| crystal | system | functional | remark | standard ΔG at 25 °C [kJ/mol] |
|---|---|---|---|---|
| aqueous conversion of [Ga(C4H2O4)(H2O)4]⁺ (octahedral, singlet, ligand bound by 2 carboxyl O) to [Ga(C4H2O4)(H2O)5]⁺ (octahedral, singlet, ligand bound by 1 carboxyl O) | balanced by liquid water; ligand, in any protonation state: maleate | ωB97M-V/SMD//B3LYP-D4 with 12 explicit outer waters and a learned potential's vibrations | not checked against measurements; unsure by about 10 kJ/mol | 15.0 |
| aqueous conversion of [Au(C2H5NO2)(OH)(H2O)2]²⁺ (square planar, singlet, ligand bound by 1 amine N, protonated at carboxyl O) to [Au(C2H5NO2)(OH)(H2O)]²⁺ (square planar, singlet, ligand bound by 1 amine N and 1 carboxyl O, protonated at carboxyl O) | balanced by liquid water; ligand, in any protonation state: glycinate | LC-ωPBE-D3(BJ)/SMD//B3LYP-D4 with no outer waters | not checked against measurements | -3.4 |
| aqueous conversion of [Ge(C3H2O4)(OH)3(H2O)]⁻ (octahedral, singlet, ligand bound by 2 carboxyl O) to [Ge(C3H2O4)(OH)3]⁻ (trigonal bipyramidal, singlet, ligand bound by 2 carboxyl O) | balanced by liquid water; ligand, in any protonation state: malonate | ωB97M-V/SMD//B3LYP-D4 with 12 explicit outer waters and a learned potential's vibrations | not checked against measurements; unsure by about 10 kJ/mol | 4.0 |
| aqueous conversion of [CrF(H2O)5]⁺ (octahedral, quintet) to [CrF(H2O)3]⁺ (square planar, quintet) | water gained or lost referenced to the liquid | LC-ωPBE-D3(BJ)/SMD//B3LYP-D4 with no outer waters | not checked against measurements | -7.2 |
| the aqueous conversion of C6H8NO6⁻ (singlet, protonated at amine N and carboxyl O) to C6H8NO6⁻ (singlet, closed by a hydrogen bond from an acidic OH to another of its oxygens, protonated at carboxyl O ×2) | ligand, in any protonation state: nitrilotriacetate | PBE0-D3(BJ)/SMD//B3LYP-D4 with no outer waters | not checked against measurements | -8.7 |
| aqueous conversion of [In(C5H10NO2S)(H2O)4]²⁺ (pentagonal bipyramidal, singlet, ligand bound by 1 amine N, 1 carboxyl O and 1 thioether S) to [In(C5H10NO2S)(H2O)3]²⁺ (octahedral, singlet, ligand bound by 1 amine N, 1 carboxyl O and 1 thioether S) | balanced by liquid water; ligand, in any protonation state: L-methioninate | ωB97M-V/SMD//B3LYP-D4 with no outer waters | not checked against measurements | -7.9 |
| aqueous conversion of [Fe(NH3)4(H2O)2]²⁺ (octahedral, quintet) to [Fe(NH3)4(H2O)]²⁺ (trigonal bipyramidal, quintet) | water gained or lost referenced to the liquid | LC-ωPBE-D3(BJ)/SMD//B3LYP-D4 with no outer waters | not checked against measurements; a species may have a lower form | 2.0 |
| aqueous conversion of [Ta(C4H4O5)(OH)3(H2O)] (octahedral, singlet, ligand bound by 1 alcohol O and 1 carboxyl O, protonated at carboxyl O) to [Ta(C4H4O5)(OH)3] (octahedral, singlet, ligand bound by 1 alcohol O and 2 carboxyl O, protonated at carboxyl O) | balanced by liquid water; ligand, in any protonation state: L-malate | ωB97M-V/SMD//B3LYP-D4 with 12 explicit outer waters and a learned potential's vibrations | not checked against measurements; unsure by about 10 kJ/mol | 12.0 |